Bi2Mg2NaCs (P4mm) by PBEsol => elastic stiffness coefficient c44 3.41 GPa, ν_H 0.296